DFT results

Calculations on an isolated As solute atom in Sc₄GeS₂ in Cmcm with r2SCAN meta-GGA (remark: it replaces Ge) yield a solution energy at the solubility limit of -0.17 eV and a volume change ΔV of -1.2 Å³ per solute atom.
Calculations on a neutral S vacancy in HfSnS3 in Pnma (site 4c at 0.27 0.25 0.22, S-rich) with r2SCAN+rVV10 yield a formation energy of the unrelaxed defect of 3.32 eV and a variation of the total magnetic moment of 0.0 μB.
With HSE06 hybrid DFT, we obtain for an O vacancy in Pb₂(BO₃)Br in P321 (remark: further charges may be stable) a (+2/0) defect level above the top of the valence band of 2.34 eV and a (+2/0) defect level below the bottom of the conduction band of 1.94 eV.
With r2SCAN meta-GGA, we obtain for UTcC₂(1 1 1) surface in Pnma (terminated by C (out of UC), with U, Tc, C, Tc, U (out of UC) and 4 C beneath) a vacuum work function of 3.57 eV.
With r2SCAN meta-GGA, we obtain for the (100) surface of Fe2CuGe2 in Pmma (ending in half a plane of FeCu over FeGe2) a vacuum work function of 4.14 eV.
Calculations on PtIn₆Ga₂O₈(1 1 0) surface in Fm3̄m (terminated by a half-occupied layer of In, with 2 O beneath, from the bulk band edges) with r2SCAN meta-GGA yield a conduction band minimum below the vacuum level of 3.73 eV.
Calculations on a complex of C at the Ga position and a N interstitial in wurtzite GaN with r2SCAN meta-GGA yield a (+3/+2) defect level above the top of the valence band of 0.04 eV, a (+2/+1) defect level above the top of the valence band of 0.44 eV and a (+1/0) defect level above the top of the valence band of 0.82 eV.
Calculations on a complex of an In substitutional and a Pt substitutional in diamond cubic Si in Fd3̄m with r2SCAN meta-GGA yield a (+1/0) defect level above the top of the valence band of 0.27 eV and a (0/-1) defect level above the top of the valence band of 0.58 eV.